{"compound": "monoclinic IrAg2Zn5 intermetallic", "space_group": "C2/m, No. 12", "method": "r2SCAN+rVV10", "density of states N(E) averaged over approximately EF ± 0.4 eV [states/eV per atom]": 0.278}
{"compound": "Zr4CoPd", "space_group": "P4/mcc", "system": "neutral Zr-on-Pd antisite, 24-atom cell", "method": "DFT (PBEsol)", "density of states N(E) averaged over approximately EF ± 0.4 eV [states/eV per atom]": 1.197}
{"compound": "monoclinic AlB5P5As", "space_group": "Pm, No. 6", "system": "B_P^{×} (site 5 of 5), periodic cell with 24 atoms", "method": "DFT (PBEsol)", "density of states N(E) averaged over approximately EF ± 0.4 eV [states/eV per atom]": 0.143}
{"compound": "β1-Cu3Al", "system": "Si_Cu (next to 4 Al and 4 Cu), substituted fraction x = 1/24", "method": "HSEsol", "density of states N(E) averaged over approximately EF ± 0.4 eV [states/eV per atom]": 0.213}
{"compound": "Ta4PdIr11", "space_group": "P4/mmm", "system": "middle pair", "method": "mBEEF", "density of states N(E) averaged over approximately EF ± 0.4 eV [states/eV per atom]": 0.383}
{"compound": "tetragonal copper manganese sulfide CuMn5S8", "space_group": "I-4m2, No. 119", "system": "Al_Mn (4-fold site), substituted fraction x = 1/10", "method": "DFT (r2SCAN)", "density of states N(E) averaged over approximately EF ± 0.4 eV [states/eV per atom]": 0.400, "spin polarization near the Fermi level [%]": 98.17, "total magnetic moment per cell [Bohr magnetons]": 26, "largest atomic spin magnetic moment [Bohr magnetons]": 4.142}
{"compound": "1T-platinum(IV) selenide", "method": "rev-vdW-DF2", "density of states N(E) averaged over approximately EF ± 0.4 eV [states/eV per atom]": 0.292}
{"compound": "Al4NAs3", "space_group": "C2", "method": "hybrid DFT (HSE06)", "density of states N(E) averaged over approximately EF ± 0.4 eV [states/eV per atom]": 0.081}
{"compound": "tetragonal Sr2AuAg3Al4 intermetallic", "space_group": "P-4m2, No. 115", "system": "He_i^{×}, periodic cell with 30 atoms", "method": "DFT (r2SCAN)", "density of states N(E) averaged over approximately EF ± 0.4 eV [states/eV per atom]": 0.428}
{"compound": "tetragonal LaCoAl6 intermetallic", "space_group": "P4/mmm, No. 123", "method": "hybrid DFT (HSE06)", "density of states N(E) averaged over approximately EF ± 0.4 eV [states/eV per atom]": 0.284}
{"compound": "hexagonal CaAu3Zn3 intermetallic", "space_group": "P63/m, No. 176", "method": "HSE12", "remark": "doubtful", "density of states N(E) averaged over approximately EF ± 0.4 eV [states/eV per atom]": 0.193}
{"compound": "monoclinic Ba2Pd6BAs", "space_group": "C2/m, No. 12", "method": "DFT (r2SCAN)", "density of states N(E) averaged over approximately EF ± 0.4 eV [states/eV per atom]": 0.481}
{"compound": "CsCl-type NiMn", "system": "Ag_Mn, substituted fraction x = 1/16", "method": "MVS", "density of states N(E) averaged over approximately EF ± 0.4 eV [states/eV per atom]": 0.460, "spin polarization near the Fermi level [%]": -32.99, "total magnetic moment per cell [Bohr magnetons]": 70.34, "largest atomic spin magnetic moment [Bohr magnetons]": 3.743}
{"compound": "orthorhombic HfTiNb6 intermetallic", "space_group": "Cmmm, No. 65", "system": "W_Nb (next to 2 Hf, 10 Nb and 2 Ti), substituted fraction x = 1/24", "method": "DFT (r2SCAN)", "density of states N(E) averaged over approximately EF ± 0.4 eV [states/eV per atom]": 1.420}
{"compound": "tetragonal Ga2Sn2Bi intermetallic", "space_group": "I4/mmm, No. 139", "method": "mBEEF", "density of states N(E) averaged over approximately EF ± 0.4 eV [states/eV per atom]": 0.523}
{"compound": "cubic hafnium antimonide HfSb", "space_group": "P213, No. 198", "method": "r2SCAN+SOC", "density of states N(E) averaged over approximately EF ± 0.4 eV [states/eV per atom]": 0.378}
{"compound": "hexagonal SrMg6Zn4 intermetallic", "space_group": "P-6m2, No. 187", "system": "Mg_i^{×}, periodic cell with 33 atoms", "method": "rev-vdW-DF2", "density of states N(E) averaged over approximately EF ± 0.4 eV [states/eV per atom]": 0.372}
{"compound": "SrPtCu4", "space_group": "P-6m2", "method": "DFT (r2SCAN)", "density of states N(E) averaged over approximately EF ± 0.4 eV [states/eV per atom]": 0.275}
{"compound": "monoclinic NbW3Co3NiGe4", "space_group": "Pm, No. 6", "method": "DFT (r2SCAN)", "density of states N(E) averaged over approximately EF ± 0.4 eV [states/eV per atom]": 0.634, "mixing enthalpy with respect to Pm NbW3Ni4Ge4 and Pm NbW3Co4Ge4 [meV/atom]": 5.558}
{"compound": "tetragonal NiAgCu5 intermetallic", "space_group": "I4mm, No. 107", "system": "Cu_Ag^{×}, periodic cell with 35 atoms", "method": "DFT (r2SCAN)", "density of states N(E) averaged over approximately EF ± 0.4 eV [states/eV per atom]": 0.521}
{"compound": "hexagonal BaMg6Ag4 intermetallic", "space_group": "P-6m2, No. 187", "method": "r2SCAN+D4", "density of states N(E) averaged over approximately EF ± 0.4 eV [states/eV per atom]": 0.516}
{"compound": "cubic RhCuAl2 intermetallic", "space_group": "Fm-3m, No. 225", "system": "Cu_Al^{×}, periodic cell with 32 atoms", "method": "hybrid DFT (HSE06)", "density of states N(E) averaged over approximately EF ± 0.4 eV [states/eV per atom]": 0.297}
{"compound": "La2ScPt3Si4", "space_group": "P-4m2", "system": "neutral Pt-on-Si antisite (site 2 of 3), 30-atom cell", "method": "optB88-vdW", "density of states N(E) averaged over approximately EF ± 0.4 eV [states/eV per atom]": 0.504}
{"compound": "monoclinic PdTeI2", "space_group": "P21/m, No. 11", "method": "DFT (LDA)", "density of states N(E) averaged over approximately EF ± 0.4 eV [states/eV per atom]": 0.234}
{"compound": "monoclinic La2PdAl2 intermetallic", "space_group": "C2/m, No. 12", "system": "Ni_Al (4-fold site), substituted fraction x = 1/12", "method": "hybrid DFT (HSE06)", "density of states N(E) averaged over approximately EF ± 0.4 eV [states/eV per atom]": 0.615}
{"compound": "AlB2-type yttrium disilicide", "system": "Mg_Y, substituted fraction x = 1/8", "method": "MGGAC", "density of states N(E) averaged over approximately EF ± 0.4 eV [states/eV per atom]": 0.502}
{"compound": "hexagonal MoIr3 intermetallic", "space_group": "P63/mmc, No. 194", "system": "Si_Ir, substituted fraction x = 1/18", "method": "SCAN+rVV10", "density of states N(E) averaged over approximately EF ± 0.4 eV [states/eV per atom]": 0.613}
{"compound": "tetragonal MoCoNi2 intermetallic", "space_group": "I4/mmm, No. 139", "system": "H_i^{×}, periodic cell with 36 atoms", "method": "BEEF-vdW", "density of states N(E) averaged over approximately EF ± 0.4 eV [states/eV per atom]": 1.004}
{"compound": "tetragonal NiAu3 intermetallic", "space_group": "I4/mmm, No. 139", "method": "hybrid DFT (HSE06)", "density of states N(E) averaged over approximately EF ± 0.4 eV [states/eV per atom]": 0.313}
{"compound": "Mg2In9Ga", "space_group": "P4/mmm", "system": "Sn substituting for In (site 1 of 4), 11.1% Sn", "method": "DFT (PBEsol)", "density of states N(E) averaged over approximately EF ± 0.4 eV [states/eV per atom]": 0.493}
{"compound": "trigonal Sr6RhGa2 intermetallic", "space_group": "P31m, No. 157", "method": "BEEF-vdW", "density of states N(E) averaged over approximately EF ± 0.4 eV [states/eV per atom]": 0.765}
{"compound": "orthorhombic nickel titanium", "space_group": "Cmcm, No. 63", "method": "DFT (r2SCAN)", "density of states N(E) averaged over approximately EF ± 0.4 eV [states/eV per atom]": 0.808}